{"compound": "HfTiAs2Br2", "space_group": "Pm", "method": "PBE+D3(BJ)", "bulk modulus B_0 [GPa]": 33}
{"compound": "HfPtSe2Te2", "system": "sheet", "method": "PBE", "remark": "doubtful: the cells may differ in a second way, such as a distortion that only some of them made, so their differences needn't come from the stated change", "cell parameter a [angstrom]": 3.870, "lattice constant b [angstrom]": 6.379, "separation of the outermost nuclei along the surface normal [angstrom]": 3.554}
{"compound": "monoclinic Sb₄SeTe₅", "space_group": "P2/m", "system": "atomically thin sheet, 2 layers", "method": "LDA", "ionization potential [eV]": 4.81}
{"compound": "tetragonal PbSnO₂", "space_group": "P4/nmm", "system": "atomically thin sheet, 4 layers", "method": "PBE+D3(BJ)", "cleaving energy [J/m2]": 0.56}
{"compound": "orthorhombic Hf₂TiVO₈", "space_group": "C222", "method": "LDA", "total magnetic moment per atom [μB/atom]": 0.08}
{"compound": "rhombohedral MgZnO₂(101̄0) surface", "space_group": "R3̄m", "system": "3.5 Å film", "method": "LDA", "CBM depth below vacuum [eV]": 4.59}
{"compound": "tetragonal lithium calcium orthosilicate(100) surface", "space_group": "I4̄2m", "system": "12.6 Å film", "method": "HSE06@PBE", "calculated E_g^dir [eV]": 5.636}
{"compound": "monoclinic LaYNb₂O₈", "space_group": "C2", "system": "V_O× defect (site 1 of 4), 24-atom cell, from the pure elements", "method": "SevenNet-0 (machine-learned potential)", "ΔE_f [eV]": 5.99}